{"compound": "α-SnO", "space_group": "P4/nmm", "system": "interstitial H next to interstitial H, charge 0", "method": "r2SCAN meta-GGA", "remark": "such values missed their lab check, which had only other elements", "tin 3d initial-state core-level shift (CLS) in binding energy with respect to the pristine crystal, for the one atom with the lower value among 2 inequivalent types 2.7 Å from the center of the defect [eV]": -0.20, "initial-state ΔEB(Sn 3d) w.r.t. perfect crystal (avg. of 4 atoms at r = 2.7 Å from defect center, higher-valued of 2 site types at this r) [eV]": -0.03, "initial-state Sn 3d core-level binding energy shift relative to the pristine crystal for an atom 2.8 Å from the defect center [eV]": 0.06, "Sn 3d binding-energy shift from the defect-free crystal in the initial-state approximation (average of 2 atoms 4.7 Å from the defect center) [eV]": -0.04}